crystal	system	functional	remark	result
single gas-phase pair of neutral O and Hf atoms	lowest electronic state found, relative to the separate atoms	scalar-relativistic MP2	not checked against measurements; lacks spin-orbit coupling, which matters here	interaction energy ΔE_int at 0.8 Å 139.3 eV; interaction energy ΔE_int at 0.9 Å 77.29 eV; interaction energy ΔE_int at 1 Å 42.35 eV; interaction energy ΔE_int at 1.1 Å 21.20 eV; interaction energy ΔE_int at 1.2 Å 8.152 eV; interaction energy ΔE_int at 1.3 Å 0.072 eV
single gas-phase pair of neutral Ag and Os atoms	lowest electronic state found, relative to the separate atoms	scalar-relativistic r2SCAN	not checked against measurements	interaction energy ΔE_int at 0.4 Å 7974.3 eV; interaction energy ΔE_int at 0.45 Å 5514.2 eV; interaction energy ΔE_int at 0.5 Å 3916.8 eV; interaction energy ΔE_int at 0.6 Å 2130.4 eV; interaction energy ΔE_int at 0.7 Å 1220.1 eV; interaction energy ΔE_int at 0.8 Å 710.3 eV
single gas-phase pair of neutral Y and Te atoms	lowest electronic state found, relative to the separate atoms	scalar-relativistic MP2	not checked against measurements	interaction energy ΔE_int at 0.4 Å 5548.9 eV; interaction energy ΔE_int at 0.45 Å 3957.9 eV; interaction energy ΔE_int at 0.5 Å 2930.7 eV; interaction energy ΔE_int at 0.6 Å 1703.2 eV; interaction energy ΔE_int at 0.7 Å 1012.9 eV; interaction energy ΔE_int at 0.8 Å 609.2 eV
single gas-phase pair of neutral Sb and Pt atoms	lowest electronic state found, relative to the separate atoms	scalar-relativistic CCSD(T)	not checked against measurements	interaction energy ΔE_int at 0.9 Å 510.1 eV; interaction energy ΔE_int at 1 Å 323.9 eV; interaction energy ΔE_int at 1.1 Å 208.3 eV
single gas-phase pair of neutral N and Mn atoms	lowest electronic state found, relative to the separate atoms	scalar-relativistic LDA	not checked against measurements	interaction energy ΔE_int at 0.4 Å 727.3 eV; interaction energy ΔE_int at 0.45 Å 527.0 eV; interaction energy ΔE_int at 0.5 Å 380.5 eV; interaction energy ΔE_int at 0.6 Å 196.4 eV; interaction energy ΔE_int at 0.7 Å 101.5 eV; interaction energy ΔE_int at 0.8 Å 52.87 eV
single gas-phase pair of neutral Ge and Hf atoms	lowest electronic state found, relative to the separate atoms	scalar-relativistic Hartree-Fock	not checked against measurements	interaction energy ΔE_int at 0.8 Å 462.8 eV; interaction energy ΔE_int at 0.9 Å 282.8 eV
single gas-phase pair of neutral Ca and Ti atoms	lowest electronic state found, relative to the separate atoms	scalar-relativistic CCSD(T)	not checked against measurements	interaction energy ΔE_int at 1.2 Å 37.11 eV; interaction energy ΔE_int at 1.3 Å 25.24 eV; interaction energy ΔE_int at 1.4 Å 17.21 eV; interaction energy ΔE_int at 1.5 Å 11.84 eV; interaction energy ΔE_int at 1.6 Å 8.295 eV; interaction energy ΔE_int at 1.8 Å 4.209 eV
single gas-phase pair of neutral Zn and Ru atoms	lowest electronic state found, relative to the separate atoms	scalar-relativistic ωB97M-V	not checked against measurements	interaction energy ΔE_int at 0.3 Å 8355.4 eV; interaction energy ΔE_int at 0.35 Å 5614.8 eV; interaction energy ΔE_int at 0.4 Å 3885.9 eV; interaction energy ΔE_int at 0.45 Å 2787.1 eV; interaction energy ΔE_int at 0.5 Å 2046.8 eV; interaction energy ΔE_int at 0.6 Å 1069.6 eV
single gas-phase pair of neutral Na and Pb atoms	lowest electronic state found, relative to the separate atoms	scalar-relativistic LDA	not checked against measurements	interaction energy ΔE_int at 0.6 Å 764.0 eV; interaction energy ΔE_int at 0.7 Å 454.3 eV; interaction energy ΔE_int at 0.8 Å 284.4 eV
single gas-phase pair of neutral B and Xe atoms	lowest electronic state found, relative to the separate atoms	scalar-relativistic PBE0	not checked against measurements	interaction energy ΔE_int at 2.8 Å 0.018 eV; interaction energy ΔE_int at 3 Å -0.019 eV
single gas-phase pair of neutral He and Nb atoms	lowest electronic state found, relative to the separate atoms	scalar-relativistic MP2	not checked against measurements	interaction energy ΔE_int at 0.3 Å 744.4 eV; interaction energy ΔE_int at 0.35 Å 534.4 eV; interaction energy ΔE_int at 0.4 Å 389.1 eV; interaction energy ΔE_int at 0.45 Å 286.1 eV; interaction energy ΔE_int at 0.5 Å 212.8 eV; interaction energy ΔE_int at 0.6 Å 122.2 eV
single gas-phase pair of neutral V and Au atoms	lowest electronic state found, relative to the separate atoms	scalar-relativistic r2SCAN	not checked against measurements	interaction energy ΔE_int at 0.3 Å 10107.9 eV; interaction energy ΔE_int at 0.35 Å 6747.0 eV; interaction energy ΔE_int at 0.4 Å 4605.2 eV; interaction energy ΔE_int at 0.45 Å 3235.2 eV; interaction energy ΔE_int at 0.5 Å 2339.6 eV; interaction energy ΔE_int at 0.6 Å 1292.9 eV
single gas-phase pair of neutral S and Zr atoms	lowest electronic state found, relative to the separate atoms	scalar-relativistic MP2	not checked against measurements	interaction energy ΔE_int at 1.3 Å 30.25 eV; interaction energy ΔE_int at 1.4 Å 17.91 eV; interaction energy ΔE_int at 1.5 Å 9.083 eV; interaction energy ΔE_int at 1.6 Å 3.184 eV; interaction energy ΔE_int at 1.8 Å -3.276 eV; interaction energy ΔE_int at 2 Å -5.650 eV
single gas-phase pair of neutral Na and As atoms	lowest electronic state found, relative to the separate atoms	scalar-relativistic CCSD(T)	not checked against measurements	interaction energy ΔE_int at 1.8 Å 3.200 eV; interaction energy ΔE_int at 2 Å 1.113 eV; interaction energy ΔE_int at 2.2 Å -0.219 eV; interaction energy ΔE_int at 2.4 Å -0.860 eV
single gas-phase pair of neutral Ga and Rh atoms	lowest electronic state found, relative to the separate atoms	scalar-relativistic ωB97M-V	not checked against measurements	interaction energy ΔE_int at 0.3 Å 8752.3 eV; interaction energy ΔE_int at 0.35 Å 5863.7 eV; interaction energy ΔE_int at 0.4 Å 4069.3 eV; interaction energy ΔE_int at 0.45 Å 2935.7 eV; interaction energy ΔE_int at 0.5 Å 2124.2 eV; interaction energy ΔE_int at 0.6 Å 1109.2 eV
single gas-phase pair of neutral H and He atoms	lowest electronic state found, relative to the separate atoms	scalar-relativistic r2SCAN	not checked against measurements	interaction energy ΔE_int at 1.2 Å 1.015 eV; interaction energy ΔE_int at 1.3 Å 0.754 eV; interaction energy ΔE_int at 1.4 Å 0.558 eV; interaction energy ΔE_int at 1.5 Å 0.411 eV; interaction energy ΔE_int at 1.6 Å 0.301 eV; interaction energy ΔE_int at 1.8 Å 0.158 eV
single gas-phase pair of neutral Fe and La atoms	lowest electronic state found, relative to the separate atoms	scalar-relativistic r2SCAN	not checked against measurements; r2SCAN's free La atom has a configuration that isn't the lowest in CCSD(T)	interaction energy ΔE_int at 1.6 Å 1.229 eV; interaction energy ΔE_int at 1.8 Å -2.170 eV; interaction energy ΔE_int at 2 Å -3.014 eV
single gas-phase pair of neutral O and Mo atoms	lowest electronic state found, relative to the separate atoms	scalar-relativistic r2SCAN	not checked against measurements	interaction energy ΔE_int at 1 Å 34.56 eV; interaction energy ΔE_int at 1.1 Å 17.40 eV; interaction energy ΔE_int at 1.2 Å 7.193 eV; interaction energy ΔE_int at 1.3 Å 1.112 eV; interaction energy ΔE_int at 1.4 Å -2.347 eV; interaction energy ΔE_int at 1.5 Å -4.157 eV
Ni + Ni system (two neutral atoms in free space)	lowest electronic state found, relative to the separate atoms	scalar-relativistic PBE0	not checked against measurements	interaction energy ΔE_int at 1.2 Å 26.62 eV; interaction energy ΔE_int at 1.3 Å 15.59 eV; interaction energy ΔE_int at 1.4 Å 8.644 eV; interaction energy ΔE_int at 1.5 Å 4.438 eV; interaction energy ΔE_int at 1.6 Å 1.866 eV; interaction energy ΔE_int at 1.8 Å -0.589 eV
single gas-phase pair of neutral Tc and La atoms	lowest electronic state found, relative to the separate atoms	scalar-relativistic r2SCAN	not checked against measurements; r2SCAN's free Tc atom has a configuration that isn't the lowest in CCSD(T); r2SCAN's free La atom has a configuration that isn't the lowest in CCSD(T)	interaction energy ΔE_int at 1.1 Å 155.8 eV; interaction energy ΔE_int at 1.2 Å 94.50 eV; interaction energy ΔE_int at 1.3 Å 56.16 eV; interaction energy ΔE_int at 1.4 Å 32.17 eV; interaction energy ΔE_int at 1.5 Å 17.12 eV; interaction energy ΔE_int at 1.6 Å 7.747 eV
single gas-phase pair of neutral Mg and Al atoms	lowest electronic state found, relative to the separate atoms	scalar-relativistic MP2	not checked against measurements	interaction energy ΔE_int at 1.4 Å 12.51 eV; interaction energy ΔE_int at 1.5 Å 9.485 eV; interaction energy ΔE_int at 1.6 Å 7.149 eV; interaction energy ΔE_int at 1.8 Å 3.967 eV; interaction energy ΔE_int at 2 Å 2.093 eV; interaction energy ΔE_int at 2.2 Å 0.798 eV
an isolated pair of neutral Be and B atoms	lowest electronic state found, relative to the separate atoms	scalar-relativistic MP2	not checked against measurements	interaction energy ΔE_int at 0.25 Å 384.8 eV; interaction energy ΔE_int at 0.3 Å 261.9 eV; interaction energy ΔE_int at 0.35 Å 183.7 eV; interaction energy ΔE_int at 0.4 Å 132.6 eV; interaction energy ΔE_int at 0.45 Å 98.51 eV; interaction energy ΔE_int at 0.5 Å 75.23 eV
single gas-phase pair of neutral Sn and Te atoms	lowest electronic state found, relative to the separate atoms	scalar-relativistic Hartree-Fock	not checked against measurements	interaction energy ΔE_int at 0.35 Å 9523.9 eV; interaction energy ΔE_int at 0.4 Å 6660.8 eV; interaction energy ΔE_int at 0.45 Å 4847.5 eV; interaction energy ΔE_int at 0.5 Å 3604.6 eV; interaction energy ΔE_int at 0.6 Å 2050.2 eV; interaction energy ΔE_int at 0.7 Å 1205.5 eV
single gas-phase pair of neutral H and Ru atoms	lowest electronic state found, relative to the separate atoms	scalar-relativistic r2SCAN	not checked against measurements	interaction energy ΔE_int at 0.6 Å 58.85 eV; interaction energy ΔE_int at 0.7 Å 32.60 eV; interaction energy ΔE_int at 0.8 Å 17.99 eV; interaction energy ΔE_int at 0.9 Å 9.477 eV; interaction energy ΔE_int at 1 Å 4.343 eV; interaction energy ΔE_int at 1.1 Å 1.206 eV